{"formula": "tetragonal Ga₂PSb", "sg": "P4̄m2", "case": "+1% equibiaxial strain in (001)", "xc": "DFT-PBEsol", "energy relative to the unstrained structure [meV atom⁻¹]": 1.449, "mean in-plane stress σ∥ (positive = tensile) [GPa]": 1.042}
{"formula": "trigonal Al₃P₂As", "sg": "P3m1", "case": "(0001) in-plane biaxial strain of -3.6%, no out-of-plane cell relaxation", "xc": "PW91", "energy relative to the unstrained structure [meV atom⁻¹]": 36.62, "mean in-plane stress σ∥ (positive = tensile) [GPa]": -8.076}